- gaseous Hf(OH)4⁺, doublet, cation of: tetrahydroxohafnium: ωB97X-D3(BJ) min. Hf-O distance (centre to ligand) 1.885 Å, max. central atom-ligand distance d(Hf-O) 2.037 Å, O-Hf-O bond angle (min.) 67 degrees, max. bond angle O-Hf-O 119 degrees
- gaseous InMeF⁻, singlet, anion of: fluoro(methyl)indium: ωB97X-D3(BJ) r(In-C) 2.278 Å, r(In-F) 2.096 Å, angle between the In–C and In–F bonds 93 degrees
- cubic BAs (F-43m), N on As's site, with the pure elements as reservoirs: r²SCAN with HSE06 band edges (remark: not checked against measurements) defect formation energy at mid-gap 1.50 eV, energetically most favorable charge state, Fermi level halfway between VBM and CBM 0.00 e
- amorphous InGaZnO₄ with a low mass density of 5.24 g cm⁻³, In atom (neighbours O at 1.99, 2.05, 2.10 and 2.14 Å; nearest metal In at 3.16 Å; 4.4 Å from the defect) at an O vacancy (charge +1; the missing O was bonded to 2 In and 2 Zn; nearest metals In at 2.2 Å, Zn at 2.4 Å, In at 2.5 Å, Zn at 2.6 Å and Ga at 3.7 Å): HSE06 on r²SCAN geometries (remark: a learned potential made the glass; this form is never the stable one in HSE06) s-channel spin population in the atom's projector augmented-wave sphere 0.003 electrons, p-orbital spin population in the atom's PAW sphere 0.002 electrons, d-projected spin population within the atomic PAW sphere 0.001 electrons
- polar tetragonal (P4mm) KNbO₃(001) slab between the (001) faces of two short-circuited palladium electrodes, 17 cation planes thick, ending in KO, fcc Pd strained to fit the film, abrupt single-domain model: r²SCAN+rVV10 (remark: not checked against measurements) out-of-plane polarisation at the film centre normalised to the bulk value 76 %
- amorphous indium gallium zinc oxide with an atomic ratio of In:Ga:Zn = 5:1:3, O atom (bonded to 2 In and 2 Zn at 1.92 to 2.31 Å), undefected host, quenched structure no. 3: r²SCAN with semicore states (remark: such values missed their lab check; a learned potential made the glass; the sign means little, as η is near 1) C_Q(¹⁷O) 2.99 MHz
- the reaction Ti(NH3)F3* → TiF3* + NH3* on N/Ti-terminated TiN(100): r²SCAN+rVV10//rev-vdW-DF2 (remark: this method puts whole depositions too far uphill) reaction energy relative to isolated adsorbed species, without coadsorbate interactions 0.40 eV
- low quartz (SiO₂), interstitial H atom, total magnetic moment 0 μB for q = +1 and 1 μB for q = 0: HISS (remark: one charge is never the lowest (negative U)) mass-weighted displacement ΔQ between charge states +1 and 0 4.50 amu^½ Å, ΔR_max between charge states +1 and 0 1.55 Å
- the reaction Rh(acac)(cod)* → Rh(CH3C(O)CHC(CH2)O)(cod)* + H* on Rh(111) precovered with 3.8 NH per nm², 1.57 nm² cell, acac: acetylacetonate, cod: 1,5-cyclooctadiene: optB88-vdW//rev-vdW-DF2 (remark: the same calculation in rev-vdW-DF2 missed its lab check on clean surfaces' barriers; the barrier may be too high, as the path starts above the reactants' lowest state; any barrier to entering the layer is left out) apparent activation energy relative to the gas-phase reactant -1.18 eV
- amorphous In-Ga oxide (In:Ga = 1:5), O atom (bonded to 1 In and 2 Ga at 1.82 to 2.07 Å), defect-free, quenched sample 1: LAK on r²SCAN geometries (remark: such values missed their lab check; a learned potential made the glass) C_Q(¹⁷O) 4.65 MHz
- interstitial C near the interface of SiO2 on the polar faces of 4H-SiC, 2.1 Å into the amorphous SiO2 from interface 1, the Si face, (0001), of 4H-SiC against SiO2, bonded to 1 O at charge +2, bonded to 1 H + 1 O + 1 Si at charge -1: HSE06 (remark: one site in one model; the defect moves or rebonds away from this site) net spin polarization N↑ − N↓ in charge state 0 0.00 μ_B, nearest-neighbour distance of the C atom (C–H), q = 0 1.092 Å, IAO-based partial atomic charge on C at total charge 0 -0.02 e
- reconstructed fluorinated rutile TiO₂(110) surface bearing both bridging and terminal F, with 1.7 HF adsorbed per nm², removal of one surface atom as H2O(g), 1.15 nm^2 surface supercell: HSE06//r²SCAN+rVV10 (remark: not checked against measurements; a rebuilt layer, which a real surface needn't reach; an upper bound; sensitive to the slab's thickness) ΔE_removal at the most favorable site found, with any ligands drawn from the surface 1.52 eV